First-principles data

MS-B86bl predicts that a neutral Ir monovacancy in Hf5IrGa2 (space group No. 69) (32-atom cell, from the pure elements) (remark: doubtful: it includes the strain energy of another functional's geometry) has a defect formation energy of 3.87 eV.
DFT (PBEsol) gives S at the N position (site 4 of 7) in Zr2Ti2Cr3N7 (space group No. 160) (14.3% S) a lattice constant a of 3.076 Å, a lattice constant c of 53.03 Å, a mean distance from the doped site to its 6 nearest neighbours of 2.501 Å and a change in volume per atom of 7.339 %.
DFT (PBEsol) gives a neutral Cu-on-Ga antisite in LaCu2Ga3 (space group P6/mmm) (36-atom cell, from the pure elements) a defect formation energy of 0.28 eV.
DFT (PBEsol) predicts that ordered In0.25Ga0.75Sb (space group No. 160) has a lattice constant a of 4.395 Å and a lattice constant c of 86.22 Å.